Relaxed structures from a DFT study of the reaction CH2* → CH* + H* (decomposition of an adsorbed fragment; the group's H moves to a surface Ge atom that is bonded to its site) bridging neighbouring atoms of two dimers in one row (Si and Si) on otherwise clean Si0.5Ge0.5(001)-2×1, strained to the lattice of Si (−2.0%)

They can include metastable forms and reference structures, such as a clean host or a free molecule. Learned potentials proposed many of the starting structures, and made any amorphous part.

A slab (CGe56H34Si56), relaxed in r2SCAN+rVV10 with the first 64 atoms held:
147
Lattice="15.3748 0 0 0 15.3748 0 0 0 25" pbc="T T F"
H 1.922 0.803 6.033
H 5.766 0.766 6
H 9.609 0.803 6.033
H 13.453 0.766 6
H 1.922 3.04 6.033
H 9.609 3.04 6.033
H 5.766 3.078 6
H 13.453 3.078 6
H 1.922 4.647 6.033
H 5.766 4.647 6.033
H 9.609 4.61 6
H 13.453 4.61 6
H 1.922 6.884 6.033
H 5.766 6.884 6.033
H 9.609 6.921 6
H 13.453 6.921 6
H 1.922 8.453 6
H 5.766 8.453 6
H 9.609 8.453 6
H 13.453 8.491 6.033
H 13.453 10.728 6.033
H 1.922 10.765 6
H 5.766 10.765 6
H 9.609 10.765 6
H 1.922 12.335 6.033
H 5.766 12.335 6.033
H 9.609 12.297 6
H 13.453 12.335 6.033
H 1.922 14.571 6.033
H 5.766 14.571 6.033
H 9.609 14.609 6
H 13.453 14.571 6.033
Si 1.922 1.922 7.018
Ge 5.766 1.922 7.018
Si 9.609 1.922 7.018
Ge 13.453 1.922 7.018
Si 1.922 5.766 7.018
Si 5.766 5.766 7.018
Ge 9.609 5.766 7.018
Ge 13.453 5.766 7.018
Ge 1.922 9.609 7.018
Ge 5.766 9.609 7.018
Ge 9.609 9.609 7.018
Si 13.453 9.609 7.018
Si 1.922 13.453 7.018
Si 5.766 13.453 7.018
Ge 9.609 13.453 7.018
Si 13.453 13.453 7.018
Si 0 1.922 8.424
Ge 3.844 1.922 8.424
Si 7.687 1.922 8.424
Ge 11.531 1.922 8.424
Ge 0 5.766 8.424
Si 3.844 5.766 8.424
Ge 7.687 5.766 8.424
Ge 11.531 5.766 8.424
Ge 0 9.609 8.424
Si 3.844 9.609 8.424
Si 7.687 9.609 8.424
Si 11.531 9.609 8.424
Ge 0 13.453 8.424
Ge 3.844 13.453 8.424
Si 7.687 13.453 8.424
Si 11.531 13.453 8.424
Si 15.311 0.027 9.814
Ge 7.655 3.822 9.846
Ge 15.318 3.816 9.849
Si 3.898 3.873 9.801
Ge 3.84 7.676 9.807
Ge 7.681 7.706 9.849
Ge 11.589 7.698 9.814
Si 15.371 7.683 9.815
Si 0 11.537 9.814
Ge 3.867 11.515 9.818
Si 7.698 11.533 9.763
Si 11.584 11.55 9.752
Si 7.661 15.371 9.803
Si 11.552 3.859 9.855
Ge 11.508 15.333 9.885
Ge 3.844 15.369 9.889
Si 9.653 11.583 11.03
Si 1.843 0.028 11.145
Ge 1.97 3.812 11.144
Si 1.89 7.715 11.137
Si 9.663 7.665 11.128
Si 1.911 11.514 11.121
Ge 9.612 3.855 11.236
Si 9.519 15.321 11.217
Si 13.449 0.001 11.296
Si 13.412 3.828 11.307
Ge 5.736 7.651 11.325
Ge 13.507 7.705 11.302
Ge 5.814 11.564 11.261
Ge 13.473 11.559 11.265
Ge 5.745 3.856 11.357
Ge 5.8 15.362 11.359
Si 9.773 9.642 12.253
Si 1.905 1.893 12.524
Si 9.506 1.877 12.537
Ge 1.911 5.789 12.532
Si 1.938 9.626 12.463
Ge 1.889 13.45 12.497
Si 9.494 13.365 12.545
Si 13.428 1.918 12.679
Ge 9.518 5.861 12.67
Ge 5.717 9.625 12.697
Si 13.549 9.639 12.7
Si 13.483 13.484 12.718
Ge 13.49 5.744 12.778
Ge 5.729 1.922 12.851
Ge 5.805 5.78 12.901
Ge 5.808 13.416 12.87
Si 7.912 9.641 13.557
Ge 11.509 9.595 13.911
Ge 0.023 1.872 14.042
Ge 11.439 1.948 14.036
Si 0.135 9.552 13.986
Si 3.708 9.694 14.032
Ge 11.432 13.402 13.982
Si 3.672 1.989 14.08
Si 0.094 5.928 14.123
Si 3.728 13.27 14.079
Si 0.034 13.578 14.084
Ge 7.784 1.928 14.195
Ge 3.752 5.625 14.213
Ge 11.487 5.816 14.19
Si 7.807 13.338 14.255
Ge 7.761 5.886 14.435
Si 0.94 3.899 14.847
Si 2.808 7.69 14.81
Si 0.958 11.575 14.777
Si 10.415 3.874 14.937
Ge 2.841 15.304 14.889
Ge 10.385 15.348 14.934
Si 8.376 11.149 15.239
Si 8.335 8.213 15.313
Ge 10.805 11.452 15.273
Ge 10.788 7.814 15.383
Si 0.579 7.783 15.523
Si 8.132 15.302 15.602
Ge 0.459 0.007 15.696
Ge 3.19 3.737 15.748
Ge 3.227 11.478 15.659
Ge 8.203 3.814 15.849
C 7.961 9.709 16.413
H 11.422 11.433 16.679
H 7.637 9.74 17.452

A slab (CGe56H34Si56), relaxed in r2SCAN+rVV10 with the first 64 atoms held:
147
Lattice="15.3748 0 0 0 15.3748 0 0 0 25" pbc="T T F"
H 1.922 0.803 6.033
H 5.766 0.766 6
H 9.609 0.803 6.033
H 13.453 0.766 6
H 1.922 3.04 6.033
H 9.609 3.04 6.033
H 5.766 3.078 6
H 13.453 3.078 6
H 1.922 4.647 6.033
H 5.766 4.647 6.033
H 9.609 4.61 6
H 13.453 4.61 6
H 1.922 6.884 6.033
H 5.766 6.884 6.033
H 9.609 6.921 6
H 13.453 6.921 6
H 1.922 8.453 6
H 5.766 8.453 6
H 9.609 8.453 6
H 13.453 8.491 6.033
H 13.453 10.728 6.033
H 1.922 10.765 6
H 5.766 10.765 6
H 9.609 10.765 6
H 1.922 12.335 6.033
H 5.766 12.335 6.033
H 9.609 12.297 6
H 13.453 12.335 6.033
H 1.922 14.571 6.033
H 5.766 14.571 6.033
H 9.609 14.609 6
H 13.453 14.571 6.033
Si 1.922 1.922 7.018
Ge 5.766 1.922 7.018
Si 9.609 1.922 7.018
Ge 13.453 1.922 7.018
Si 1.922 5.766 7.018
Si 5.766 5.766 7.018
Ge 9.609 5.766 7.018
Ge 13.453 5.766 7.018
Ge 1.922 9.609 7.018
Ge 5.766 9.609 7.018
Ge 9.609 9.609 7.018
Si 13.453 9.609 7.018
Si 1.922 13.453 7.018
Si 5.766 13.453 7.018
Ge 9.609 13.453 7.018
Si 13.453 13.453 7.018
Si 0 1.922 8.424
Ge 3.844 1.922 8.424
Si 7.687 1.922 8.424
Ge 11.531 1.922 8.424
Ge 0 5.766 8.424
Si 3.844 5.766 8.424
Ge 7.687 5.766 8.424
Ge 11.531 5.766 8.424
Ge 0 9.609 8.424
Si 3.844 9.609 8.424
Si 7.687 9.609 8.424
Si 11.531 9.609 8.424
Ge 0 13.453 8.424
Ge 3.844 13.453 8.424
Si 7.687 13.453 8.424
Si 11.531 13.453 8.424
Si 7.67 0 9.799
Si 15.317 0.027 9.81
Ge 7.661 3.821 9.846
Ge 15.318 3.814 9.848
Si 3.902 3.878 9.803
Ge 3.838 7.675 9.809
Ge 7.681 7.705 9.849
Ge 11.595 7.7 9.811
Si 15.371 7.685 9.812
Ge 3.848 11.514 9.815
Si 7.696 11.53 9.769
Si 15.35 11.535 9.822
Si 11.567 11.551 9.762
Si 11.561 3.851 9.851
Ge 11.526 15.334 9.88
Ge 3.84 15.372 9.889
Ge 1.974 3.808 11.14
Si 1.886 7.714 11.138
Si 9.668 7.673 11.123
Si 1.892 11.513 11.119
Si 9.642 11.569 11.059
Si 1.843 0.029 11.15
Ge 9.619 3.844 11.227
Ge 5.798 11.565 11.244
Si 9.533 15.333 11.202
Si 13.467 0.001 11.296
Si 13.418 3.821 11.309
Ge 5.736 7.653 11.326
Ge 13.51 7.704 11.303
Ge 13.446 11.558 11.287
Ge 5.808 15.372 11.345
Ge 5.755 3.872 11.361
Si 9.745 9.624 12.296
Si 1.92 1.895 12.53
Si 9.584 1.871 12.545
Ge 1.927 5.785 12.525
Si 1.907 9.626 12.462
Ge 1.88 13.446 12.496
Si 9.53 13.393 12.54
Ge 9.599 5.845 12.635
Si 13.427 1.914 12.683
Ge 5.678 9.635 12.689
Si 13.488 9.627 12.716
Si 13.452 13.492 12.729
Ge 5.728 1.929 12.842
Ge 13.488 5.739 12.766
Ge 5.788 13.423 12.846
Ge 5.837 5.804 12.936
Si 7.858 9.637 13.565
Ge 0.028 1.867 14.037
Si 0.094 9.547 13.984
Ge 11.464 9.491 13.991
Si 3.675 9.707 14.032
Ge 11.401 13.549 14.008
Ge 11.458 1.822 14.053
Si 3.683 2.005 14.095
Si 0.097 5.914 14.104
Si 3.719 13.277 14.074
Si 0.018 13.575 14.077
Ge 7.788 2.04 14.171
Ge 3.759 5.641 14.218
Ge 11.514 5.898 14.207
Si 7.784 13.284 14.221
Ge 7.877 5.832 14.395
Si 0.943 3.891 14.845
Si 2.785 7.701 14.812
Si 0.931 11.569 14.772
Si 10.601 3.855 14.885
Ge 2.847 15.316 14.888
Si 8.724 15.338 14.895
Si 8.469 11.13 15.216
Ge 10.894 11.495 15.205
Si 8.394 8.284 15.343
Si 0.555 7.772 15.507
Ge 0.465 0.002 15.688
Ge 10.98 7.791 15.725
Ge 3.204 11.488 15.659
Ge 11.007 15.351 15.693
Ge 3.196 3.755 15.755
Ge 8.387 3.833 15.885
C 8.277 9.732 16.457
H 11.396 11.466 16.659
H 8.48 9.773 17.527

A slab (CGe56H34Si56), relaxed in r2SCAN+rVV10 with the first 64 atoms held:
147
Lattice="15.3748 0 0 0 15.3748 0 0 0 25" pbc="T T F"
H 1.922 0.803 6.033
H 5.766 0.766 6
H 9.609 0.803 6.033
H 13.453 0.766 6
H 1.922 3.04 6.033
H 9.609 3.04 6.033
H 5.766 3.078 6
H 13.453 3.078 6
H 1.922 4.647 6.033
H 5.766 4.647 6.033
H 9.609 4.61 6
H 13.453 4.61 6
H 1.922 6.884 6.033
H 5.766 6.884 6.033
H 9.609 6.921 6
H 13.453 6.921 6
H 1.922 8.453 6
H 5.766 8.453 6
H 9.609 8.453 6
H 13.453 8.491 6.033
H 13.453 10.728 6.033
H 1.922 10.765 6
H 5.766 10.765 6
H 9.609 10.765 6
H 1.922 12.335 6.033
H 5.766 12.335 6.033
H 9.609 12.297 6
H 13.453 12.335 6.033
H 1.922 14.571 6.033
H 5.766 14.571 6.033
H 9.609 14.609 6
H 13.453 14.571 6.033
Si 1.922 1.922 7.018
Ge 5.766 1.922 7.018
Si 9.609 1.922 7.018
Ge 13.453 1.922 7.018
Si 1.922 5.766 7.018
Si 5.766 5.766 7.018
Ge 9.609 5.766 7.018
Ge 13.453 5.766 7.018
Ge 1.922 9.609 7.018
Ge 5.766 9.609 7.018
Ge 9.609 9.609 7.018
Si 13.453 9.609 7.018
Si 1.922 13.453 7.018
Si 5.766 13.453 7.018
Ge 9.609 13.453 7.018
Si 13.453 13.453 7.018
Si 0 1.922 8.424
Ge 3.844 1.922 8.424
Si 7.687 1.922 8.424
Ge 11.531 1.922 8.424
Ge 0 5.766 8.424
Si 3.844 5.766 8.424
Ge 7.687 5.766 8.424
Ge 11.531 5.766 8.424
Ge 0 9.609 8.424
Si 3.844 9.609 8.424
Si 7.687 9.609 8.424
Si 11.531 9.609 8.424
Ge 0 13.453 8.424
Ge 3.844 13.453 8.424
Si 7.687 13.453 8.424
Si 11.531 13.453 8.424
Si 15.311 0.026 9.814
Ge 7.656 3.822 9.847
Ge 15.313 3.815 9.849
Si 3.895 3.874 9.799
Si 0.002 7.684 9.812
Ge 3.844 7.676 9.808
Ge 7.685 7.706 9.85
Ge 11.595 7.698 9.812
Ge 3.855 11.513 9.815
Si 7.692 11.533 9.761
Si 15.361 11.539 9.817
Si 11.575 11.553 9.759
Si 7.668 15.371 9.798
Si 11.551 3.856 9.86
Ge 11.524 15.333 9.884
Ge 3.839 15.368 9.888
Si 9.638 11.591 11.037
Si 1.841 0.027 11.149
Ge 1.968 3.81 11.141
Si 1.894 7.713 11.138
Si 9.67 7.666 11.127
Si 1.901 11.513 11.119
Ge 9.607 3.849 11.244
Ge 5.804 11.551 11.249
Si 9.529 15.33 11.205
Si 13.46 0.003 11.307
Si 13.412 3.821 11.312
Ge 5.742 7.649 11.327
Ge 13.515 7.708 11.296
Ge 13.461 11.573 11.277
Ge 5.806 15.358 11.345
Ge 5.742 3.861 11.352
Si 9.776 9.643 12.253
Si 1.913 1.894 12.526
Si 9.573 1.866 12.549
Ge 1.918 5.786 12.53
Si 1.937 9.625 12.46
Ge 1.88 13.445 12.498
Si 9.53 13.39 12.548
Si 13.416 1.919 12.695
Ge 9.535 5.859 12.67
Ge 5.717 9.623 12.702
Si 13.551 9.64 12.694
Si 13.446 13.492 12.744
Ge 5.72 1.916 12.828
Ge 13.503 5.748 12.766
Ge 5.788 13.409 12.844
Ge 5.813 5.777 12.904
Si 7.915 9.617 13.559
Ge 11.515 9.613 13.909
Ge 0.026 1.875 14.036
Si 0.135 9.555 13.984
Si 3.705 9.696 14.031
Ge 11.391 13.54 14.033
Ge 11.442 1.811 14.064
Si 3.678 1.992 14.084
Si 0.1 5.928 14.119
Si 3.722 13.267 14.077
Si 0.019 13.582 14.083
Ge 7.773 1.99 14.17
Ge 3.757 5.626 14.212
Ge 11.511 5.813 14.182
Si 7.775 13.238 14.228
Ge 7.778 5.864 14.427
Si 0.943 3.898 14.845
Si 2.81 7.691 14.809
Si 0.95 11.583 14.776
Si 10.53 3.82 14.899
Ge 2.845 15.305 14.886
Si 8.7 15.294 14.912
Si 8.443 11.102 15.243
Si 8.354 8.185 15.311
Ge 10.859 11.502 15.255
Ge 10.807 7.815 15.371
Si 0.582 7.784 15.519
Ge 0.466 0.011 15.69
Ge 3.196 3.742 15.749
Ge 3.222 11.478 15.66
Ge 10.987 15.346 15.711
Ge 8.309 3.822 15.852
C 7.988 9.682 16.416
H 11.437 11.43 16.677
H 7.671 9.713 17.456

A slab (CGe56H34Si56), relaxed in r2SCAN+rVV10 with the first 64 atoms held:
147
Lattice="15.3748 0 0 0 15.3748 0 0 0 25" pbc="T T F"
H 1.922 0.803 6.033
H 5.766 0.766 6
H 9.609 0.803 6.033
H 13.453 0.766 6
H 1.922 3.04 6.033
H 9.609 3.04 6.033
H 5.766 3.078 6
H 13.453 3.078 6
H 1.922 4.647 6.033
H 5.766 4.647 6.033
H 9.609 4.61 6
H 13.453 4.61 6
H 1.922 6.884 6.033
H 5.766 6.884 6.033
H 9.609 6.921 6
H 13.453 6.921 6
H 1.922 8.453 6
H 5.766 8.453 6
H 9.609 8.453 6
H 13.453 8.491 6.033
H 13.453 10.728 6.033
H 1.922 10.765 6
H 5.766 10.765 6
H 9.609 10.765 6
H 1.922 12.335 6.033
H 5.766 12.335 6.033
H 9.609 12.297 6
H 13.453 12.335 6.033
H 1.922 14.571 6.033
H 5.766 14.571 6.033
H 9.609 14.609 6
H 13.453 14.571 6.033
Si 1.922 1.922 7.018
Ge 5.766 1.922 7.018
Si 9.609 1.922 7.018
Ge 13.453 1.922 7.018
Si 1.922 5.766 7.018
Si 5.766 5.766 7.018
Ge 9.609 5.766 7.018
Ge 13.453 5.766 7.018
Ge 1.922 9.609 7.018
Ge 5.766 9.609 7.018
Ge 9.609 9.609 7.018
Si 13.453 9.609 7.018
Si 1.922 13.453 7.018
Si 5.766 13.453 7.018
Ge 9.609 13.453 7.018
Si 13.453 13.453 7.018
Si 0 1.922 8.424
Ge 3.844 1.922 8.424
Si 7.687 1.922 8.424
Ge 11.531 1.922 8.424
Ge 0 5.766 8.424
Si 3.844 5.766 8.424
Ge 7.687 5.766 8.424
Ge 11.531 5.766 8.424
Ge 0 9.609 8.424
Si 3.844 9.609 8.424
Si 7.687 9.609 8.424
Si 11.531 9.609 8.424
Ge 0 13.453 8.424
Ge 3.844 13.453 8.424
Si 7.687 13.453 8.424
Si 11.531 13.453 8.424
Si 15.323 0.029 9.806
Ge 7.658 3.819 9.842
Ge 15.314 3.815 9.85
Si 3.895 3.873 9.796
Ge 3.829 7.678 9.805
Ge 11.573 7.712 9.831
Si 15.368 7.684 9.811
Ge 3.845 11.511 9.81
Si 7.707 11.527 9.77
Si 11.556 11.539 9.775
Si 15.35 11.537 9.816
Si 7.675 15.372 9.792
Si 11.563 3.851 9.852
Ge 7.696 7.712 9.854
Ge 11.54 15.337 9.872
Ge 3.843 15.37 9.885
Si 1.849 0.028 11.148
Ge 1.971 3.81 11.14
Si 1.882 7.709 11.14
Si 1.892 11.512 11.115
Si 9.631 11.534 11.094
Ge 9.617 3.83 11.22
Si 9.652 7.701 11.178
Ge 5.801 11.551 11.229
Si 9.547 15.338 11.18
Si 13.479 0.012 11.291
Si 13.417 3.828 11.315
Ge 5.745 3.861 11.343
Ge 5.736 7.646 11.304
Ge 13.513 7.701 11.297
Ge 13.454 11.56 11.282
Ge 5.812 15.369 11.335
Si 9.783 9.632 12.439
Si 1.921 1.895 12.526
Si 9.589 1.859 12.539
Ge 1.921 5.782 12.536
Si 1.921 9.626 12.457
Ge 1.889 13.443 12.491
Si 9.574 13.403 12.505
Ge 9.586 5.818 12.628
Si 13.424 1.919 12.686
Ge 5.662 9.623 12.676
Si 13.537 9.628 12.705
Si 13.473 13.503 12.715
Ge 5.731 1.92 12.826
Ge 13.48 5.746 12.777
Ge 5.769 13.409 12.812
Ge 5.808 5.786 12.878
Si 7.808 9.613 13.651
Ge 0.031 1.873 14.033
Si 0.125 9.547 13.99
Ge 11.564 9.5 14.022
Si 3.676 9.703 14.035
Ge 11.436 13.578 13.998
Ge 11.452 1.833 14.054
Si 3.69 2 14.082
Si 0.091 5.921 14.112
Si 3.722 13.272 14.074
Si 7.789 13.28 14.131
Si 0.031 13.582 14.073
Ge 7.787 2.009 14.16
Ge 3.768 5.63 14.212
Ge 11.503 5.921 14.195
Ge 7.805 5.868 14.331
Si 0.943 3.898 14.841
Si 2.804 7.686 14.809
Si 0.942 11.576 14.774
Si 10.586 3.878 14.859
Ge 2.853 15.316 14.882
Si 8.721 15.314 14.902
Si 8.741 7.992 15.21
Si 8.642 11.308 15.178
Ge 11.037 11.526 15.217
Si 0.58 7.773 15.517
C 7.902 9.641 15.62
Ge 0.473 0.008 15.685
Ge 3.201 3.747 15.748
Ge 3.217 11.489 15.663
Ge 11.012 15.359 15.701
Ge 8.35 3.859 15.812
Ge 11.12 7.805 15.775
H 6.869 9.622 15.974
H 11.502 11.534 16.682

A slab (CGe56H34Si56), relaxed in r2SCAN+rVV10 with the first 64 atoms held:
147
Lattice="15.3748 0 0 0 15.3748 0 0 0 25" pbc="T T F"
H 1.922 0.803 6.033
H 5.766 0.766 6
H 9.609 0.803 6.033
H 13.453 0.766 6
H 1.922 3.04 6.033
H 9.609 3.04 6.033
H 5.766 3.078 6
H 13.453 3.078 6
H 1.922 4.647 6.033
H 5.766 4.647 6.033
H 9.609 4.61 6
H 13.453 4.61 6
H 1.922 6.884 6.033
H 5.766 6.884 6.033
H 9.609 6.921 6
H 13.453 6.921 6
H 1.922 8.453 6
H 5.766 8.453 6
H 9.609 8.453 6
H 13.453 8.491 6.033
H 13.453 10.728 6.033
H 1.922 10.765 6
H 5.766 10.765 6
H 9.609 10.765 6
H 1.922 12.335 6.033
H 5.766 12.335 6.033
H 9.609 12.297 6
H 13.453 12.335 6.033
H 1.922 14.571 6.033
H 5.766 14.571 6.033
H 9.609 14.609 6
H 13.453 14.571 6.033
Si 1.922 1.922 7.018
Ge 5.766 1.922 7.018
Si 9.609 1.922 7.018
Ge 13.453 1.922 7.018
Si 1.922 5.766 7.018
Si 5.766 5.766 7.018
Ge 9.609 5.766 7.018
Ge 13.453 5.766 7.018
Ge 1.922 9.609 7.018
Ge 5.766 9.609 7.018
Ge 9.609 9.609 7.018
Si 13.453 9.609 7.018
Si 1.922 13.453 7.018
Si 5.766 13.453 7.018
Ge 9.609 13.453 7.018
Si 13.453 13.453 7.018
Si 0 1.922 8.424
Ge 3.844 1.922 8.424
Si 7.687 1.922 8.424
Ge 11.531 1.922 8.424
Ge 0 5.766 8.424
Si 3.844 5.766 8.424
Ge 7.687 5.766 8.424
Ge 11.531 5.766 8.424
Ge 0 9.609 8.424
Si 3.844 9.609 8.424
Si 7.687 9.609 8.424
Si 11.531 9.609 8.424
Ge 0 13.453 8.424
Ge 3.844 13.453 8.424
Si 7.687 13.453 8.424
Si 11.531 13.453 8.424
Si 15.326 0.031 9.805
Ge 7.651 3.822 9.846
Ge 15.311 3.817 9.848
Si 3.891 3.875 9.796
Si -0.001 7.683 9.81
Ge 3.834 7.675 9.805
Ge 7.675 7.705 9.846
Ge 11.582 7.699 9.816
Ge 3.857 11.513 9.815
Si 7.689 11.536 9.768
Si 15.364 11.54 9.814
Si 11.568 11.554 9.763
Si 7.684 15.359 9.816
Si 11.545 3.855 9.863
Ge 11.53 15.329 9.888
Ge 3.846 15.371 9.881
Si 1.852 0.031 11.143
Ge 1.966 3.814 11.141
Si 9.654 7.632 11.126
Si 1.886 7.713 11.139
Si 1.901 11.511 11.119
Si 9.635 11.57 11.053
Ge 9.597 3.842 11.246
Si 9.555 15.297 11.242
Si 13.48 0.033 11.288
Si 13.411 3.836 11.31
Ge 5.735 3.873 11.345
Ge 5.728 7.637 11.318
Ge 13.511 7.707 11.289
Ge 5.801 11.548 11.257
Ge 13.462 11.576 11.267
Ge 5.805 15.364 11.34
Si 9.722 9.612 12.253
Si 1.911 1.896 12.522
Ge 1.917 5.788 12.535
Si 1.929 9.625 12.463
Ge 1.891 13.448 12.489
Si 9.563 1.856 12.552
Si 9.521 13.324 12.629
Si 13.42 1.938 12.693
Ge 9.523 5.835 12.687
Ge 5.696 9.607 12.693
Si 13.557 9.645 12.678
Si 13.509 13.519 12.702
Ge 5.711 1.926 12.815
Ge 13.495 5.756 12.773
Ge 5.774 13.423 12.836
Ge 5.829 5.777 12.903
Si 7.872 9.596 13.582
Ge 11.512 9.615 13.866
Ge 0.029 1.889 14.033
Ge 11.432 1.893 14.044
Si 0.127 9.561 13.987
Si 3.697 9.692 14.032
Si 3.676 1.997 14.08
Si 0.094 5.939 14.121
Si 3.718 13.268 14.075
Si 0.045 13.598 14.079
Ge 11.525 13.697 14.066
Ge 7.754 2.016 14.166
Ge 3.766 5.63 14.206
Ge 11.509 5.865 14.19
Si 7.717 13.237 14.269
Ge 7.768 5.935 14.458
Si 0.945 3.913 14.843
Si 2.807 7.687 14.811
Si 0.949 11.587 14.772
Ge 10.649 11.622 14.838
Si 10.511 3.885 14.909
Ge 2.846 15.31 14.883
Si 8.638 15.31 14.873
Si 8.298 11.067 15.292
Ge 10.776 7.857 15.379
Si 8.377 8.276 15.396
Si 0.578 7.79 15.524
Ge 0.468 0.025 15.691
Ge 10.928 0.082 15.7
Ge 3.198 3.749 15.745
Ge 3.22 11.478 15.658
Ge 8.291 3.849 15.841
C 8.109 9.723 16.51
H 11.501 8.028 16.724
H 8.215 9.767 17.59

A slab (CGe56H34Si56), relaxed in r2SCAN+rVV10 with the first 64 atoms held:
147
Lattice="15.3748 0 0 0 15.3748 0 0 0 25" pbc="T T F"
H 1.922 0.803 6.033
H 5.766 0.766 6
H 9.609 0.803 6.033
H 13.453 0.766 6
H 1.922 3.04 6.033
H 9.609 3.04 6.033
H 5.766 3.078 6
H 13.453 3.078 6
H 1.922 4.647 6.033
H 5.766 4.647 6.033
H 9.609 4.61 6
H 13.453 4.61 6
H 1.922 6.884 6.033
H 5.766 6.884 6.033
H 9.609 6.921 6
H 13.453 6.921 6
H 1.922 8.453 6
H 5.766 8.453 6
H 9.609 8.453 6
H 13.453 8.491 6.033
H 13.453 10.728 6.033
H 1.922 10.765 6
H 5.766 10.765 6
H 9.609 10.765 6
H 1.922 12.335 6.033
H 5.766 12.335 6.033
H 9.609 12.297 6
H 13.453 12.335 6.033
H 1.922 14.571 6.033
H 5.766 14.571 6.033
H 9.609 14.609 6
H 13.453 14.571 6.033
Si 1.922 1.922 7.018
Ge 5.766 1.922 7.018
Si 9.609 1.922 7.018
Ge 13.453 1.922 7.018
Si 1.922 5.766 7.018
Si 5.766 5.766 7.018
Ge 9.609 5.766 7.018
Ge 13.453 5.766 7.018
Ge 1.922 9.609 7.018
Ge 5.766 9.609 7.018
Ge 9.609 9.609 7.018
Si 13.453 9.609 7.018
Si 1.922 13.453 7.018
Si 5.766 13.453 7.018
Ge 9.609 13.453 7.018
Si 13.453 13.453 7.018
Si 0 1.922 8.424
Ge 3.844 1.922 8.424
Si 7.687 1.922 8.424
Ge 11.531 1.922 8.424
Ge 0 5.766 8.424
Si 3.844 5.766 8.424
Ge 7.687 5.766 8.424
Ge 11.531 5.766 8.424
Ge 0 9.609 8.424
Si 3.844 9.609 8.424
Si 7.687 9.609 8.424
Si 11.531 9.609 8.424
Ge 0 13.453 8.424
Ge 3.844 13.453 8.424
Si 7.687 13.453 8.424
Si 11.531 13.453 8.424
Si 15.317 0.028 9.813
Ge 7.682 3.818 9.848
Ge 15.318 3.816 9.849
Si 3.908 3.878 9.806
Ge 3.821 7.678 9.808
Ge 7.659 7.71 9.836
Ge 11.573 7.699 9.818
Si 15.351 7.682 9.821
Ge 3.866 11.515 9.822
Si 7.701 11.531 9.767
Si 11.582 11.55 9.751
Si 15.37 11.532 9.815
Si 7.668 15.372 9.803
Si 11.573 3.854 9.856
Ge 11.52 15.333 9.879
Ge 3.842 15.37 9.886
Si 9.658 11.566 11.037
Si 1.847 0.028 11.15
Ge 1.976 3.809 11.139
Si 1.871 7.712 11.142
Si 9.627 7.672 11.112
Si 1.906 11.512 11.121
Ge 9.639 3.855 11.239
Si 9.532 15.32 11.207
Si 13.459 0.007 11.294
Si 13.426 3.833 11.323
Ge 5.721 7.669 11.318
Ge 13.485 7.69 11.323
Ge 13.465 11.542 11.269
Ge 5.816 11.575 11.263
Ge 5.774 3.87 11.358
Ge 5.801 15.364 11.35
Si 9.755 9.627 12.27
Si 1.922 1.895 12.527
Si 9.585 1.867 12.537
Ge 1.913 5.781 12.529
Si 1.914 9.625 12.467
Ge 1.895 13.447 12.496
Si 9.512 13.367 12.527
Ge 9.624 5.862 12.641
Si 13.432 1.915 12.689
Ge 5.697 9.637 12.704
Si 13.488 9.627 12.72
Si 13.499 13.478 12.694
Ge 5.724 1.931 12.843
Ge 13.445 5.738 12.818
Ge 5.814 5.812 12.911
Ge 5.817 13.429 12.882
Si 7.888 9.683 13.562
Ge 11.454 13.393 13.943
Ge 0.037 1.876 14.038
Si 0.096 9.549 13.986
Ge 11.448 9.452 13.977
Si 3.684 9.708 14.036
Ge 7.798 1.81 14.141
Si 3.681 2.006 14.095
Ge 11.464 2.049 14.066
Si 0.083 5.915 14.114
Si 3.73 13.282 14.079
Si 0.037 13.576 14.077
Ge 3.751 5.644 14.216
Ge 11.431 5.826 14.249
Si 7.836 13.387 14.24
Ge 7.825 6.032 14.404
Si 2.788 7.706 14.817
Si 0.942 11.567 14.773
Ge 10.511 0.002 14.916
Si 0.95 3.9 14.852
Ge 2.844 15.316 14.89
Ge 8.814 3.878 15.062
Si 8.418 11.199 15.223
Ge 10.855 11.432 15.224
Si 8.477 8.365 15.347
Si 0.559 7.774 15.506
Si 11.108 3.847 15.629
Si 8.245 15.294 15.626
Ge 0.463 0.009 15.69
Ge 3.212 11.491 15.661
Ge 3.205 3.756 15.76
Ge 11.031 7.772 15.75
C 8.203 9.795 16.46
H 11.414 11.456 16.654
H 8.248 9.847 17.546
